With DFT (LDA), we obtain for a (11-20)-oriented rhombohedral ordered In0.2Ga0.8As surface (R3m) (8.1 Å thin film) (remark: doubtful: it includes the strain energy of another functional's geometry) a γ_surf of 0.7 J m-2. With DFT (LDA), we obtain for a (010)-oriented CdSb-type ZnSb surface (7.8 Å thin film) a γ_surf of 0.5 J m-2. With PBE+D3(BJ), we obtain for a (111)-oriented fluorite-type AuIn2 surface (7.5 Å thin film) (remark: doubtful: it includes the strain energy of another functional's geometry) a γ_surf of 0.8 J m-2. Calculations on the (11-20) surface of Ga3Al2Sb5 (R3m) (8.8 Å film) with DFT-PBE yield a γ_surf of 0.5 J m-2. With PET-OMat-S (machine-learned potential), we obtain for a (100)-oriented CaBe2Ge2-type LaNi2As2 surface (6.4 Å thin film) a γ_surf of 0.9 J m-2. Calculations on a (010)-oriented orthorhombic Ba3Al2Si2 surface (Immm) (7.5 Å thin film) with DFT-PBE (remark: doubtful: it includes the strain energy of another functional's geometry) yield a γ_surf of 0.9 J m-2. Calculations on a (10-10)-oriented CdI2-type RhTe2 surface (10.2 Å thin film) with PET-OMAD-S (machine-learned potential) yield a γ_surf of 0.8 J m-2. With DFT-PBE, we obtain for the (11-20) surface of Ga3AsSb2 (P3m1) (6.4 Å film) a γ_surf of 0.5 J m-2. Calculations on a (11-20)-oriented rhombohedral ordered Mg0.5Hg0.5S0.75Se0.25 surface (R3m) (4.2 Å thin film) with PET-OMAD-S (machine-learned potential) yield a γ_surf of 0.3 J m-2. With RPBE, we obtain for a (110)-oriented AlAs surface (10.0 Å thin film) (remark: doubtful: it includes the strain energy of another functional's geometry) a γ_surf of 0.6 J m-2. With PBEsol+D3(BJ), we obtain for a (11-20)-oriented rhombohedral InGaZnO4 surface (R3m) (6.6 Å thin film) (remark: doubtful: it includes the strain energy of another functional's geometry) a γ_surf of 1.5 J m-2. Calculations on a (001)-oriented CaO surface (14.2 Å thin film) with MACE-MPA-0+D3(BJ) (machine-learned potential) yield a γ_surf of 1.0 J m-2. Measurements on CaO (Fm-3m) find a mean surface energy of 1.31 J/m² (heat of solution).